Calculated properties

HgMg3SeTe3 (Amm2); r2SCAN; E_f: -0.92 eV atom⁻¹
ZnSi3 (P-6m2); SCAN; E_f: 0.54 eV atom⁻¹
Cs3AuI2 (I4/mmm); LDA; E_f: -1.23 eV atom⁻¹
NiCu2 (P-3m1); r2SCAN; E_f: 0.02 eV atom⁻¹
Nb2Cu (Fmmm); SevenNet-0 (machine-learned potential); E_f: 0.11 eV atom⁻¹
ordered Mg0.75Zn0.25O (P-6m2); PBEsol; E_f: -2.40 eV atom⁻¹
Na2Fe2OSe2 (I4/mmm); HSE06; E_f: -1.20 eV atom⁻¹
Al4Te4BrClI2 (P1); HSE06+D3(BJ); E_f: -0.85 eV atom⁻¹
CaTi2O5 (Pmmn); WC; E_f: -3.37 eV atom⁻¹
ordered InP0.4Sb0.6 (R3m); GAM; E_f: 0.01 eV atom⁻¹
MnP-type zirconium monotelluride; r2SCAN; E_f: -1.02 eV atom⁻¹
Pt4Sn3SiS4 (P1); PET-MAD-S 1.6 (machine-learned potential); E_f: -0.68 eV atom⁻¹
Y6CrIn2N3 (C2/m); HSE06; E_f: -1.00 eV atom⁻¹
ordered Si0.25Ge0.75 (Cmcm); PBEsol; E_f: 0.01 eV atom⁻¹
BeSe (beryllium selenide) (P42/mnm); TM; E_f: -0.72 eV atom⁻¹
Cu2HgGeTe2SSe (Cm); PET-MAD-S 1.6 (machine-learned potential); E_f: -0.22 eV atom⁻¹
BaSrMg2SiGe (Imm2); PBEsol; E_f: -0.50 eV atom⁻¹
Mg2Cu3In (Cmmm); optB88-vdW (remark: doubtful: it includes the strain energy of another functional's geometry); E_f: -0.08 eV atom⁻¹
Cs2KNb3O9 (P3m1); PBEsol; E_f: -2.51 eV atom⁻¹
K2S (P42/mnm); LDA; E_f: -1.07 eV atom⁻¹; vs observed: K2S (Fm-3m): formation enthalpy = -380.7 kJ/mol (298 K)
ordered Rb2S0.5Se0.5 (P4/mmm); r2SCAN; E_f: -1.24 eV atom⁻¹
Hg3Mg4Se7 (R3); SOGGA (remark: doubtful: it includes the strain energy of another functional's geometry); E_f: -0.71 eV atom⁻¹
YTaN2 (P63/mmc); PET-OMat-S (machine-learned potential); E_f: -1.52 eV atom⁻¹
InZrPd2 (P4/mmm); SevenNet-l3i5 (machine-learned potential); E_f: -0.60 eV atom⁻¹
GeNb3C3Sn (R3m); r2SCAN; E_f: 0.32 eV atom⁻¹
SnPb3S3Se (R3m); HSE06; E_f: -0.52 eV atom⁻¹
Cu2HgSnSeSTe2 (P1); PET-OMAD-S (machine-learned potential); E_f: -0.19 eV atom⁻¹
CuIrGeS4 (Imma); PBEsol; E_f: -0.51 eV atom⁻¹
Al2Ge (P63/mmc); r2SCAN+D3(BJ); E_f: 0.22 eV atom⁻¹
Ta6Ni3Pt (Amm2); r2SCAN; E_f: -0.25 eV atom⁻¹
Zn2In2O5 (R3m); SCAN+rVV10 (remark: doubtful: it includes the strain energy of another functional's geometry); E_f: -1.71 eV atom⁻¹
VPb2I6 (C2/m); rMS-RPBEl (remark: doubtful: it includes the strain energy of another functional's geometry); E_f: -0.59 eV atom⁻¹